Calculated properties

Crystal, Symmetry, Method, Elastic shear modulus [GPa], Young's modulus (Y) [GPa]
Li2Cd2In intermetallic, R3m, GGA-PBEsol, 19, 50
CsPbF3, Amm2, r²SCAN+rVV10, 5.2, 14.8
ordered Cs2Sn0.5Si0.5P2, C2, r²SCAN+rVV10, 7.2, 19.2
BeTe (beryllium telluride), P6_3mc, r²SCAN, 43, 103
LaBi, Fm-3m, r²SCAN+rVV10, 31, 78
RbLiO (rubidium lithium oxide), P2_1/m, r²SCAN+rVV10, 9, 26
GdRh3B2 (gadolinium rhodium boride), P6/mmm, r²SCAN, 68.5, 186
BaCa3OCl6, P6_3mc, r²SCAN+rVV10, 18.7, 49.2